Calculated properties

With r2SCAN+rVV10, we obtain for the etch step (*O)3SiF + H2O(g) → (*O)2SiF(OH) + *OH (H2O breaking the Si-O back bond; once the site has reacted with 1 HF) on clean α-quartz SiO2(0001) with siloxane-bridge termination (1.44 nm² surface cell) (remark: this method missed its lab check on barriers) an energy barrier from the adsorbed reactants to the transition state of 1.31 eV, a transition-state energy relative to the separated reactants of 0.99 eV, a backward activation energy Ea,b of 0.94 eV and a ΔE‡_overall (maximum of Ej − Ei with state j after state i) of 1.31 eV.